Calculated properties

According to r²SCAN, trigonal ZnCd$_5$Te$_6$ (P31m) has a highest zone-centre vibration of the computed cell of 165.9 cm⁻¹ and an energy of mixing from ZnTe and CdTe in the P63mc structure of 3.384 meV/atom. At the SevenNet-0 (machine-learned potential) level, rhombohedral CuAlSi$_2$O$_6$ (R32) shows a lowest optical phonon at the zone centre (negative if imaginary) of -323.7 cm⁻¹. According to r²SCAN, triclinic ordered AgZnAl$_{0.5}$Ga$_{0.5}$Te$_3$ (P1) has a lowest optical phonon at the zone centre (negative if imaginary) of 33.60 cm⁻¹. At the HSE level, tetragonal MnBeGeSiAs$_4$ (I$\bar{4}$) shows a largest spin moment on one atom of 4.388 μB. According to HSE06+D3(BJ), triclinic BiPO$_2$F$_6$ (P$\bar{1}$) (on the lattice of SbPO2F6) (remark: without LO-TO splitting) has a top optical phonon of 1218 cm-1. According to LAK, tetragonal ordered Zr$_{0.5}$Ti$_{0.5}$PtSi (P$\bar{4}$m2) (-4.5% biaxial strain in the (001) plane) has an energy relative to the unstrained cell of 54.96 meV/atom and a mean in-plane stress, positive in tension of -10.82 GPa. According to r2SCAN+D3(BJ), tetragonal SrAl$_2$S$_4$ (I422) (+1.6% biaxial strain in the (110) plane) (remark: without LO-TO splitting) has a top optical phonon of 511 cm-1. According to AM05, tetragonal HfCoCuSi$_2$ (I$\bar{4}$m2) has a density of states within about 0.2 eV of the Fermi level of 0.649 states/eV per atom. According to mBEEF, TaNiTi2 (P4/mmm) has a volume of 15.2 Å³/atom. At the MACE-MPA-0 (machine-learned potential) level, monoclinic ordered InTa$_{0.5}$Nb$_{0.5}$O$_4$ (P2) shows an energy of formation of -2.44 eV/atom. According to PET-OMat-S (machine-learned potential), tetragonal ordered Mg$_{0.2}$Hg$_{0.8}$Se$_{0.8}$Te$_{0.2}$ (I$\bar{4}$m2) (+3.6% biaxial strain in the (001) plane) has a volume of 31.6 Å³/atom. According to GGA-PBEsol, orthorhombic CaHg$_2$ (Imma) has a density of states within about 0.2 eV of the Fermi level of 0.480 states/eV per atom. According to SevenNet-0 (machine-learned potential), orthorhombic V$_5$Ir (Cmmm) has a bulk modulus of 244 GPa. According to GGA-PBEsol, rhombohedral ZnPbPAs (R3m) (remark: without LO-TO splitting) has a top optical phonon of 289 cm-1. According to rVV10, ZrSn3Te7Se (Pm) has a bulk modulus of 34 GPa. According to PET-OMAD-S (machine-learned potential), NaSbSe2 (R3m) has a volume of 25.8 Å³/atom. According to HSE06+D3(BJ), triclinic ScBr$_2$Cl (P1) has a calculated band gap of 4.26 eV. According to r²SCAN, tetragonal Cu$_2$InFeSe$_4$ (I$\bar{4}$2m) (remark: without LO-TO splitting) has a top optical phonon of 260 cm-1. At the GW (G0W0@r2SCAN) level, HfZr2TiO8 (I-42m) (-1% biaxial strain in the (001) plane) shows a calculated band gap of 5.64 eV. According to GGA-PBEsol, Li2ClI (I-42d) (-3% biaxial strain in the (001) plane) has an energy relative to the unstrained cell of 2.731 meV/atom and a mean in-plane stress, positive in tension of -0.605 GPa. At the GGA-PBEsol level, NaLaIn2I6 (R3, #146) shows a hole mass (harmonic mean over directions) of 1.113 m_e, a shear modulus (Hill average) of 3.08 GPa, a Young's modulus (Hill average) of 8.60 GPa, an elastic constant C11 of 19.71 GPa and an elastic constant C12 of 15.10 GPa. According to r²SCAN, cubic CsK$_2$P (Fm$\bar{3}$m) has a static permittivity of 19.0. According to HISS, trigonal ordered Cd$_{0.5}$Zn$_{0.5}$Te (P3m1) has a calculated band gap of 2.00 eV. At the GGA-PBEsol level, trigonal CuAsSe (P$\bar{3}$m1) (remark: without LO-TO splitting) shows a top optical phonon of 263 cm-1.